1. am-InGaZnO<sub>4</sub>, Zn atom (bonded to 4 O; 3.76 Å from the defect) at an O vacancy holding two H (charge +2; as one H on metal and a hydroxyl; the missing O was bonded to 3 In and 1 Ga; nearest metals In at 2.1 Å, In at 2.2 Å, Ga at 2.3 Å, In at 2.4 Å and Ga at 3.4 Å): LAK on r2SCAN geometries (remark: such values missed their lab check; a learned potential made the glass) zinc-67 quadrupolar coupling C_Q 23.2 MHz